Formula; Symmetry; Case; Theory; Result
CuAu-ordered InCuS2; -; -; AMSET without the carriers' screening of phonons (r2SCAN's bands fitted to HSE06's, with spin-orbit coupling); "p-type carrier mobility at 600 K computed with AMSET 16 cm²/Vs; peak thermoelectric power factor (PF) for holes calculated with AMSET at 600 K 30.8 μW/(cm K²); p-type Seebeck coefficient S (10¹⁹ cm⁻³, 600 K, AMSET) 505 uV/K; dimensionless figure of merit at 600 K, optimized over hole concentration, for an assumed phonon thermal conductivity 1.02; hole drift mobility along the second-best axis at T = 600 K from AMSET 17 cm²/Vs; polar optical phonon scattering rate of holes in the pure crystal at 600 K 107.5 per ps"
copper gold tantalum selenide Cu3Au3Ta2Se8; C222, #21; -; AMSET without the carriers' screening of phonons (r2SCAN's bands fitted to HSE06's, with spin-orbit coupling); "p-type carrier mobility at 600 K computed with AMSET 59 cm²/Vs; peak thermoelectric power factor (PF) for holes calculated with AMSET at 600 K 19.8 μW/(cm K²); p-type Seebeck coefficient S (10¹⁹ cm⁻³, 600 K, AMSET) 414 uV/K; dimensionless figure of merit at 600 K, optimized over hole concentration, for an assumed phonon thermal conductivity 0.80; hole drift mobility along the second-best axis at T = 600 K from AMSET 82 cm²/Vs; polar optical phonon scattering rate of holes in the pure crystal at 600 K 39.1 per ps"
CdAg2SiTe4; I-4, #82; temperature: 600, bands: hse06, carriers: holes, doping: 19; AMSET without the carriers' screening of phonons (r2SCAN's bands fitted to HSE06's, with spin-orbit coupling); "p-type carrier mobility at 600 K computed with AMSET 30 cm²/Vs; hole drift mobility along the second-best axis at T = 600 K from AMSET 28 cm²/Vs; fraction of hole scattering due to polar phonons in the pure crystal at 600 K 90 %; polar optical phonon scattering rate of holes in the pure crystal at 600 K 83.0 per ps; μh (p = 10¹⁹ cm⁻³, 600 K, AMSET) 25 cm²/Vs; p-type conductivity at p = 10¹⁹ cm⁻³ and 600 K (AMSET) 39 S/cm"
strontium niobium selenide SrNb2Se4; Pbcm, #57; temperature: 600, bands: hse06, carriers: holes, doping: 19; AMSET without the carriers' screening of phonons (r2SCAN's bands fitted to HSE06's, with spin-orbit coupling); "p-type carrier mobility at 600 K computed with AMSET 36 cm²/Vs; hole drift mobility along the second-best axis at T = 600 K from AMSET 41 cm²/Vs; fraction of hole scattering due to polar phonons in the pure crystal at 600 K 93 %; polar optical phonon scattering rate of holes in the pure crystal at 600 K 74.7 per ps; μh (p = 10¹⁹ cm⁻³, 600 K, AMSET) 29 cm²/Vs; p-type conductivity at p = 10¹⁹ cm⁻³ and 600 K (AMSET) 46 S/cm"
radium tantalum niobium selenide RaTaNbSe4; Pbcm, #57; temperature: 600, bands: hse06, carriers: holes, doping: 19; AMSET without the carriers' screening of phonons (r2SCAN's bands fitted to HSE06's, with spin-orbit coupling); "p-type carrier mobility at 600 K computed with AMSET 37 cm²/Vs; hole drift mobility along the second-best axis at T = 600 K from AMSET 49 cm²/Vs; fraction of hole scattering due to polar phonons in the pure crystal at 600 K 95 %; polar optical phonon scattering rate of holes in the pure crystal at 600 K 88.6 per ps; μh (p = 10¹⁹ cm⁻³, 600 K, AMSET) 32 cm²/Vs; p-type conductivity at p = 10¹⁹ cm⁻³ and 600 K (AMSET) 51 S/cm"
PtRh3Y3LaSbTe3; R3m, #160; temperature: 600, bands: hse06, carriers: holes, doping: 19; AMSET without the carriers' screening of phonons (r2SCAN's bands fitted to HSE06's, with spin-orbit coupling); "p-type carrier mobility at 600 K computed with AMSET 249 cm²/Vs; hole drift mobility along the second-best axis at T = 600 K from AMSET 289 cm²/Vs; fraction of hole scattering due to polar phonons in the pure crystal at 600 K 97 %; polar optical phonon scattering rate of holes in the pure crystal at 600 K 26.0 per ps; μh (p = 10¹⁹ cm⁻³, 600 K, AMSET) 182 cm²/Vs; p-type conductivity at p = 10¹⁹ cm⁻³ and 600 K (AMSET) 292 S/cm"
CuAuGaAlTe4; I-4; temperature: 600, bands: hse06, carriers: holes, doping: 19; AMSET without the carriers' screening of phonons (r2SCAN's bands fitted to HSE06's, with spin-orbit coupling); "p-type carrier mobility at 600 K computed with AMSET 66 cm²/Vs; hole drift mobility along the second-best axis at T = 600 K from AMSET 62 cm²/Vs; fraction of hole scattering due to polar phonons in the pure crystal at 600 K 93 %; polar optical phonon scattering rate of holes in the pure crystal at 600 K 47.0 per ps; μh (p = 10¹⁹ cm⁻³, 600 K, AMSET) 51 cm²/Vs; p-type conductivity at p = 10¹⁹ cm⁻³ and 600 K (AMSET) 82 S/cm"
2H-InSe; P6_3/mmc, #194; -; AMSET without the carriers' screening of phonons (r2SCAN's bands fitted to HSE06's, with spin-orbit coupling); "p-type carrier mobility at 600 K computed with AMSET 39 cm²/Vs; peak thermoelectric power factor (PF) for holes calculated with AMSET at 600 K 7.9 μW/(cm K²); p-type Seebeck coefficient S (10¹⁹ cm⁻³, 600 K, AMSET) 324 uV/K; dimensionless figure of merit at 600 K, optimized over hole concentration, for an assumed phonon thermal conductivity 0.39; hole drift mobility along the second-best axis at T = 600 K from AMSET 10 cm²/Vs; polar optical phonon scattering rate of holes in the pure crystal at 600 K 115.0 per ps"